antiperovskite Sr3PbO [Pm-3m] / DFT-r2SCAN (remark: without LO-TO splitting) / highest optical phonon frequency at Γ: 244 cm⁻¹
CrRuVZr [P4mm] / DFT-PBEsol (remark: without LO-TO splitting) / highest optical phonon frequency at Γ: 310 cm⁻¹